DFT results

Q: What does PBE+D3(BJ) give for SnSiO4 (space group No. 5) (-2.4% (010) biaxial strain)?
A: The half-trace of the in-plane stress tensor (compression negative) is -1.227 GPa.

Task: estimate the DFT-PBE result for KLaSn2O6 (space group P4/mmm) (+1.5% biaxial strain in the (001) plane, other dimensions held).
Answer: half-trace of the in-plane stress tensor (compression negative) 4.568 GPa

Task: estimate the DFT-PBEsol result for Ba2TiSnO6 (space group P4/mmm) (+3% biaxial strain in the (110) plane, other dimensions held).
Answer: half-trace of the in-plane stress tensor (compression negative) 9.737 GPa

Q: What does DFT-r2SCAN give for Hf2ZnMgO6 (space group No. 146) (under biaxial strain of -2.4% in the (0001) plane, other dimensions fixed)?
A: The half-trace of the in-plane stress tensor (compression negative) is -12.68 GPa.

Task: estimate the DFT-PBEsol result for Sr2ZrSnO6 (space group I4/m) (+1.5% biaxial strain in the (100) plane, other dimensions held).
Answer: half-trace of the in-plane stress tensor (compression negative) 5.383 GPa

Task: estimate the DFT-PBE result for Sn2GeSi3N8 (space group No. 6) (under biaxial strain of -3% in the (010) plane, other dimensions fixed).
Answer: half-trace of the in-plane stress tensor (compression negative) -10.93 GPa

Q: What does DFT-PBE give for TaTiLaO6 (space group No. 33) (-2.25% (001) biaxial strain)?
A: The half-trace of the in-plane stress tensor (compression negative) is -7.170 GPa.

Q: What does rev-vdW-DF2 give for Mo4SeTe7 (space group No. 156) (under biaxial strain of +1.5% in the (0001) plane, other dimensions fixed)?
A: The half-trace of the in-plane stress tensor (compression negative) is 2.305 GPa.